Calculated properties

r2SCAN+rVV10 predicts that the reaction B-N + HF → B-F + H-N of one molecule with one B-N bond in amorphous SiBCN with 8% H (modelled as Si28B24N54C8H10) (at one 1.44 Å bond picked for a low transition state, with the attacked B bonded to 3 N, and the leaving N to 1 H, 1 B and 1 Si at angles of 116° and 118° to the bond) (remark: the glass is a bond-switching model; this glass's gap and easiest reactions may be those of defects; the attacked bond doesn't fully break) has a ZPE correction to the reaction energy (from the gas-phase molecule and pristine glass) of 0.13 eV.
ωB97X-D3(BJ) gives gaseous Hf(OEt)4⁻ (doublet, anion of: tetraethoxohafnium) (remark: the ion is at best metastable) a shortest centre–ligand Hf–O bond distance of 2.002 angstrom, a longest center-to-ligand Hf–O distance of 2.030 angstrom, a smallest angle between two Hf–O bonds at the same Hf atom of 88 deg and a maximum O–Hf–O valence angle of 172 deg.